First-principles data

[GGA-PBEsol] FrCrSe2 (R3m): lowest optical-branch frequency at the BZ center (negative for an imaginary mode) = 54.09 cm^-1
[GGA-PBEsol] Sc3Co2Pd (P4/mmm): lowest optical-branch frequency at the BZ center (negative for an imaginary mode) = 89.59 cm^-1
[GGA-PBEsol] Ca2ZrO4 (Pbam): lowest optical-branch frequency at the BZ center (negative for an imaginary mode) = 101.2 cm^-1
[PET-MAD-S 1.6+D3(BJ) (machine-learned potential)] monoclinic S4TeZr (C2/m): lowest optical-branch frequency at the BZ center (negative for an imaginary mode) = 31.57 cm^-1
[PET-OMat-S (machine-learned potential)] tetragonal CoRu4Ta2Ti3 (P4mm): lowest optical-branch frequency at the BZ center (negative for an imaginary mode) = 52.54 cm^-1
[GGA-PBEsol] cubic F6FrMnRb (F-43m): lowest optical-branch frequency at the BZ center (negative for an imaginary mode) = 48.17 cm^-1
[GGA-PBEsol] rhombohedral BeHgS2 (R3m): lowest optical-branch frequency at the BZ center (negative for an imaginary mode) = 57.86 cm^-1
[r²SCAN] orthorhombic Ag2CaSn (Pmmn) (remark: doubtful: it relaxed to a cell whose proportions differ from the given one's by over 8%): lowest optical-branch frequency at the BZ center (negative for an imaginary mode) = 58.07 cm^-1
[PET-OMat-S (machine-learned potential)] tetragonal Au2MgSc2 (P4/mbm): lowest optical-branch frequency at the BZ center (negative for an imaginary mode) = 55.53 cm^-1
[GGA-PBEsol] orthorhombic CuSbSe (Pnma): lowest optical-branch frequency at the BZ center (negative for an imaginary mode) = 27.57 cm^-1
[SevenNet-0 (machine-learned potential)] Pd3InSn (C2/m): lowest optical-branch frequency at the BZ center (negative for an imaginary mode) = 36.44 cm^-1
[Stillinger-Weber (force field)] tetragonal Cd4S4TeZn (I-4m2): lowest optical-branch frequency at the BZ center (negative for an imaginary mode) = 50.03 cm^-1